First-principles data

r²SCAN gives Ti4NiIr (space group #123) a principal EFG component Vzz at the Ni site of -1.61 ×10²¹ V/m², an EFG asymmetry parameter η at the Ni site of 0.00, an absolute value of the nuclear quadrupole coupling constant of nickel of 6.32 MHz and a frequency of the uppermost Ni NQR line of 3.16 MHz.